First-principles data

Q: What does LDA give for tetragonal Sc2ZrAlC (space group P4/mmm)?
A: The density of states within about 0.4 eV of the Fermi level is 0.423 states/eV per atom.